N dangling-bond defect (two N–Ga back bonds, one N–Al) after F addition, in the interfacial region of Al₂O₃ on Al₀.₂₅Ga₀.₇₅N(0001), Al₂O₃/Al₀.₂₅Ga₀.₇₅N interface 2, nitrogen-polar (0001̄) orientation of the Al₀.₂₅Ga₀.₇₅N, 1.3 Å into the Al₀.₂₅Ga₀.₇₅N / DFT (r2SCAN) (remark: one site in one model; the site was built around H, so may be tight; a lower structure may be missing; the passivant doesn't stay bonded at the defect; the defect moves or rebonds away from this site; not checked against measurements) / binding energy (positive if bound) relative to interstitial F 5.1 Å into the Al₀.₂₅Ga₀.₇₅N, Fermi level at mid-gap of Al₀.₂₅Ga₀.₇₅N 1.81 eV / binding energy (positive if bound) relative to interstitial F 5.1 Å into the Al₀.₂₅Ga₀.₇₅N, Fermi level at the CBM of Al₀.₂₅Ga₀.₇₅N 1.71 eV